First-principles data

At the r2SCAN level, intermetallic Ba2Ga3Al6 in P-62m shows a 3p-projected electron count per Al site in the occupied bands of 2.1 and a centre of gravity of the occupied Al 3p states with respect to the Fermi energy of -3.67 eV.
According to r2SCAN, Rh6In2N (rhodium indium nitride) in Fm-3m has a 4d-projected electron count per Rh site in the occupied bands of 8.2, a centre of gravity of the occupied Rh 4d states with respect to the Fermi energy of -2.58 eV, a 5s-projected electron count per In site in the occupied bands of 1.1, a centre of gravity of the occupied In 5s states with respect to the Fermi energy of -6.59 eV, a 5p-projected electron count per In site in the occupied bands of 2.0 and a centre of gravity of the occupied In 5p states with respect to the Fermi energy of -3.72 eV.
According to r2SCAN, Ti6CuZn5 in Cmmm has a 3d-projected electron count per Ti site in the occupied bands of 3.1, a centre of gravity of the occupied Ti 3d states with respect to the Fermi energy of -1.60 eV, a 3d-projected electron count per Cu site in the occupied bands of 9.7, a centre of gravity of the occupied Cu 3d states with respect to the Fermi energy of -3.34 eV, a 3d-projected electron count per Zn site in the occupied bands of 9.9 and a centre of gravity of the occupied Zn 3d states with respect to the Fermi energy of -7.43 eV.
According to r2SCAN, intermetallic Mg2Zn2In in P4/mbm has a 3d-projected electron count per Zn site in the occupied bands of 10, a centre of gravity of the occupied Zn 3d states with respect to the Fermi energy of -7.76 eV, a 5s-projected electron count per In site in the occupied bands of 1.6, a centre of gravity of the occupied In 5s states with respect to the Fermi energy of -5.92 eV, a 5p-projected electron count per In site in the occupied bands of 3.5 and a centre of gravity of the occupied In 5p states with respect to the Fermi energy of -2.90 eV.